Calculated properties

Formula & Symmetry & System & Theory & Remark & Result \\
\hline
Ti5NbZn6 & Immm & (001) surface, 11.9 Å film & PBEsol & - & WF 4.1 eV \\
CaMgP2Sr & - & thin (110)-oriented layer, about 8 Å thick (on the ordered crystal's own axes), with Ba for the outermost Ca & HISS & - & EA 1.3 eV \\
AsBaCaF & P4/nmm & (101) facet, 8.4 Å film & PBEsol+D3(BJ) & doubtful: the cells may differ in a second way, such as a distortion that only some of them made, so their differences needn't come from the stated change & EA 2.0 eV \\
scandium(III) selenide (Sc2Se3) & P21/m & (100) facet, 13.0 Å film & LDA & - & EA 5.7 eV \\